Computed values

1. a-HfO2 (6.7 OH/nm²), bis(ethylcyclopentadienyl)ruthenium adsorbed on a full inhibitor layer of trimethoxy(propyl)silane (bound by Si(nPr)(OMe)3 + H* → SiC5H13O2* + CH4O; 2.5 per nm²), less one molecule per cell,, slab cell with a surface area of 1.19 nm²: rev-vdW-DF2//r²SCAN+rVV10 (remark: not checked against measurements; one patch of a glass that a learned potential made) molecular adsorption energy (negative if bound) -0.90 eV
2. the gas-phase reaction GaMe2(NEt2) → GaHMe2 + EtN=CHMe: PBE0-D3(BJ) (remark: not checked against measurements) activation enthalpy at 298 K (one step) 142.5 kJ/mol, activation entropy at 298 K and 1 bar (one step) -11 J/(mol K)
3. cluster of 2 Mn atoms on a WSe2 monolayer, before reaction with the surface: DFT (PBEsol) (remark: the same calculation in r2SCAN+rVV10 missed its lab check; the heaped form may be barely stable, or a saddle) energy of the heaped or upright form less the flat-lying form 0.66 eV
4. dissociation of adsorbed SiF3CH3 into adsorbed CH3 and SiF3 on the Si-terminated NbSi2(10-12) surface: RPBE//rev-vdW-DF2 (remark: not checked against measurements) reaction energy (each species adsorbed separately) 0.05 eV
5. clean Pt(111), one impact of a neutral 14.3 eV Xe atom, incidence angle 45° from the surface normal, impact parameters 1.71 and 0.47 Å to two top-layer Pt atoms, slab at 0 K, depth measured from the topmost host atom, positive inward: r²SCAN molecular dynamics (remark: one trajectory, not a mean) depth of the projectile (at 245.1 fs) -4.64 Å
6. Bi-substituted 3C-SiC (F-43m) at a doping level of 3.0×10²¹ atoms/cm³ (6.25% of Si lattice positions), non-SOC calculation, ordered array of neutral impurities, host at its undoped r2SCAN lattice constants: LAK on r²SCAN geometries (remark: not checked against measurements) number of free electrons per dopant 1
7. the reaction Co(acac)3* → Co(acac)2* + acac* on Co/Si-terminated CoSi(100), acac: acetylacetonate: harmonic transition-state theory on RPBE//rev-vdW-DF2 (remark: no saddle, and the path may rise further) log10 of the backward rate constant in s⁻¹ (300 °C, per site at unit coverages) -1.0, log10 of the reaction probability per collision from the gas (300 °C) -18.6
8. isolated Ru adatom on Ta(110) with 25% Mo in the top layer: r²SCAN+rVV10 (remark: this method missed its lab check on metal adatoms; the added element's arrangement is assumed) adsorption energy from the free atom (negative if bound) -6.761 eV